Calculated properties

gas-phase dissociative ionization e⁻ + AlF3(SMe2) → AlF3⁺ + Me2S + 2 e⁻ | B2GP-PLYP-D3(BJ)//ωB97X-D3(BJ) (remark: not checked against measurements) | thermochemical threshold at 0 K 15.69 eV
isolated neutral Se–Ag diatomic system, spin-polarized (unrestricted), lowest state found | scalar-relativistic r²SCAN | number of excess majority-spin electrons at a distance of 0.8 Å 1 | number of excess majority-spin electrons at a distance of 0.9 Å 1 | number of excess majority-spin electrons at a distance of 1 Å 1 | number of excess majority-spin electrons at a distance of 1.1 Å 1 | number of excess majority-spin electrons at a distance of 1.2 Å 1 | number of excess majority-spin electrons at a distance of 1.3 Å 1
bare (110) face of Al, recoil ejection of Al from the surface, kick along the outward normal to the Al atom, which has 7 Al-Al bonds to the surface and is outermost, 0.90 nm² cell at 0 K | r²SCAN molecular dynamics (remark: this method missed its lab check on differences between elements' cohesive energies; from the kinematics of one elastic head-on hit from behind, so not a sputtering threshold) | minimum He ion energy needed to transfer the threshold recoil energy 8.82 eV | minimum Ne ion energy needed to transfer the threshold recoil energy 4.05 eV | minimum Ar ion energy needed to transfer the threshold recoil energy 4.12 eV | minimum Kr ion energy needed to transfer the threshold recoil energy 5.38 eV | minimum Xe ion energy needed to transfer the threshold recoil energy 7.01 eV | min. e-beam energy for threshold recoil 46.7 keV
amorphous InGaZnO₄ generated with a cooling rate of 3 K/ps, O atom (bonded to 1 In, 1 Ga and 2 Zn; 3.29 Å from the defect) at an O vacancy holding one H (charge -1; as H on metal; the missing O was bonded to 1 In, 1 Ga and 2 Zn; nearest metals Ga at 1.2 Å, Ga at 1.7 Å, Ga at 2.8 Å, Zn at 3.0 Å and In at 3.3 Å) | LAK on r²SCAN geometries (remark: such values missed their lab check; a learned potential made the glass; it may ionize in a larger cell; metals trap two of the electrons, and in HSE06 such forms are almost never as stable as charge +1; the sign means little, as η is near 1) | ¹⁷O quadrupolar coupling constant C_Q 3.04 MHz
clean monoclinic ZrO₂(1̄11) surface, surface O atom (bonded to 2 Zr, and to Al of the adsorbate; 0.1 Å above the adsorbate-free surface's top heavy atom; one of 2 alike) beside reacted AlCl3 (split into AlCl2 (on O and Zr) and Cl (on Zr)), adsorbed at an areal density of 0.75/nm² | PBEsol ΔSCF on r²SCAN+rVV10 geometries (remark: its lab check passed, but had no case like this; other products may be lower) | O 1s binding energy (referenced to the vacuum level of the adsorbate-free surface, calibrated to one measured line) 535.54 eV | ΔBE(O 1s) vs. the substrate peak 0.20 eV
gas-phase dissociative electron attachment e⁻ + GeMeI2 → GeMeI + I⁻ | r²SCAN-D4//ωB97X-D3(BJ) (remark: not checked against measurements) | thermochemical threshold at 0 K -1.32 eV
bare Mo(110) slab, reaction MoOCl4 → MoCl4* + O* at a full inhibitor layer of butanal (bound by butanal → C4H7O* + ½ H2; 5.9 per nm²), supercell area 1.54 nm², p_gas = 10 Pa | transition-state theory on r²SCAN+rVV10 (remark: not checked against measurements; a product has no bond to the surface, and might desorb; an unconfirmed saddle; each molecule is taken to wait as the bound ion; its electronic state is in doubt; with estimated vibrations) | log10 of the reverse rate constant in s⁻¹ at 400 °C -0.6
wurtzite AlN (space group P63mc), interstitial C, charge +2, no free-carrier scattering, 1e20 defects/cm³ | r²SCAN + T-matrix and Boltzmann transport (remark: this method missed its lab check on dopants that give free carriers; the defect's scattering is probably a little low) | average phonon-defect relaxation rate 1/τ at 2 THz, force-constant change only 2.6 ns⁻¹ | average phonon-defect relaxation rate 1/τ at 3 THz, force-constant change only 21 ns⁻¹ | average phonon-defect relaxation rate 1/τ at 4 THz, force-constant change only 190 ns⁻¹ | average phonon-defect relaxation rate 1/τ at 6 THz, force-constant change only 160 ns⁻¹ | average phonon-defect relaxation rate 1/τ at 8 THz, force-constant change only 150 ns⁻¹ | average phonon-defect relaxation rate 1/τ at 12 THz, force-constant change only 130 ns⁻¹
AlN, layered hexagonal, buckling suppressed by constraint, Sc dopant on 27.1% of cation sites, on a wurtzite-phase (0001) template at 0% epitaxial strain, single quasirandom Al₃₅Sc₁₃N₄₈ supercell | LDA (remark: not checked against measurements) | energy referenced to the wurtzite film 226.5 meV per formula unit
germanium-doped Hf₀.₅Zr₀.₅O₂, antipolar orthorhombic phase (Pbca), dopant concentration 9.38% of cation sites, 0 GPa, Zr₁₅Hf₁₄Ge₃O₆₄ quasirandom supercell, single configuration | r²SCAN+rVV10 (remark: not checked against measurements) | energy difference from the polar Pca2_1 phase, E − E(Pca2_1) 34.9 meV per formula unit
the aqueous cleavage of the Si-F bond of Si(SiH3)3-F (a cluster model of silicon after a halogen's etch) by OH⁻, 2 further explicit waters, etchant at 1 mol/L, associative path | PBE0-D3(BJ)/SMD//B3LYP-D4 (remark: this method missed its lab check; rough, as its top isn't a saddle) | Gibbs free energy barrier at 25 °C (largest rise from the reactants or any preceding minimum) 36.8 kJ mol⁻¹ | log₁₀(k_TST/s⁻¹) per bond (25 °C, [etchant] = 1 M) 6.3
amorphous SiO₂ with a surface concentration of 1.4 free –OH sites/nm², etch step (*O)3Si(OH) + HF(g) → (*O)2SiF(OH) + *OH (HF breaking the Si-O back bond), initial d(Si-O) = 1.62, 1.63, 1.65, 1.66 Å at the reacting Si, 1.66 Å bond broken, cell area 1.45 nm² | transition-state theory on HSE06-D3(BJ)//r²SCAN+rVV10 with a CCSD(T) cluster correction (remark: r2SCAN+rVV10 missed its lab check on barriers; one patch of a glass that a learned potential made; one site of one small amorphous model; the surface is metastable, as it has a lower form) | log10 reaction rate (s⁻¹ per free site, from gas, 1 Torr, 25 °C) -6.9 | log10 reaction rate (s⁻¹ per free site, from gas, 1 Torr, 250 °C) -3.0 | log10 reaction rate (s⁻¹ per free site, from gas, 1 Torr, 600 °C) -0.8 | common logarithm of the rate coefficient in s⁻¹ for crossing the barrier from the adsorbed state at 25 °C -2.4 | common logarithm of the rate coefficient in s⁻¹ for crossing the barrier from the adsorbed state at 250 °C 3.7 | common logarithm of the rate coefficient in s⁻¹ for crossing the barrier from the adsorbed state at 600 °C 6.9
aqueous hydrolysis step [WOF₅]⁻ + H₂O → [WOF₅(OH)]²⁻ + H⁺ | ωB97M-V/SMD//B3LYP-D4 with 12 explicit outer waters (remark: this method missed its lab check; the method's mean absolute error on like measurements is 1.6 log units) | pKa (25 °C) 7.1 | ΔG° of reaction at 25 °C 40.6 kJ mol⁻¹
TiSi2 (space group Fddd), randomly placed Ti atoms on Si sites, 11.9 per 100 lattice sites, or 18% of the Si sites | PBEsol (remark: a cell changed shape, which a film might not allow) | typical Ti–Ti nearest-neighbor distance 2.69 Å | typical nearest-neighbor distance from Ti to Si 2.55 Å | typical Si–Si nearest-neighbor distance 2.54 Å
cubic AlRh (space group Pm3̄m), paired Rh and Al vacancies | r2SCAN (remark: not checked against measurements) | pairing energy (positive = bound) for Al vacancy and Rh vacancy -0.21 eV
freestanding (011)-oriented nonpolar Pbcn Hf₀.₅Zr₀.₅O₂ thin film with a thickness of 7 cation layers, clean slab, Hf and Zr on alternating planes, indexed to a 4.9 × 5.7 × 5.2 Å bulk cell | r²SCAN+rVV10 (remark: not checked against measurements) | mean Bader charge of the cations in cation layer 1 from the higher-vacuum-level face 2.57 e | mean Bader charge of the cations in cation layer 2 from the higher-vacuum-level face 2.65 e | mean Bader charge of the cations in cation layer 3 from the higher-vacuum-level face 2.68 e | mean Bader charge of the cations in cation layer 4 from the higher-vacuum-level face 2.67 e | mean Bader charge of the cations in cation layer 5 from the higher-vacuum-level face 2.67 e | mean Bader charge of the cations in cation layer 6 from the higher-vacuum-level face 2.65 e